compound; space group; case; method; volume per atom [Å^3/atom]
gallium aluminum nitride GaAl2N3; Immm; at a pressure of 4 GPa; LDA; 8.4